DFT results

The (001) surface of Nb (Cccm) (14.4 Å film) was studied in r²SCAN, where its theoretical band gap equals 0.00 eV. Experiment gives bulk Nb (Im-3m) a band gap of 0 eV (a metal, no gap).
The (100) surface of BaPd2SnSb (P4/nmm) (9.3 Å film) was studied in HISS, where its theoretical band gap equals 0.00 eV.
A (101̄0) slab of YCuPb (P6₃mc) (film 3.9 angstroms in thickness) was studied in PBEsol, where its theoretical band gap equals 0.00 eV.
Within HISS+SOC, Ba₂Sr₄MgIn (P4mm) is found to have a theoretical band gap of 0.00 eV.
V₄MoMn₅ (P4/mmm) was studied in HISS, where its theoretical band gap equals 0.00 eV.
V₃S₄ (trivanadium tetrasulfide) (C2/m) was studied in LDA, where its theoretical band gap equals 0.00 eV.
A (101̄0) slab of Pt₃SeTe₅ (P31m) (film 6.0 angstroms in thickness) was studied in r²SCAN, where its theoretical band gap equals 0.00 eV.
FeCoPt (I4mm) was studied in HSE12s, where its theoretical band gap equals 0.00 eV.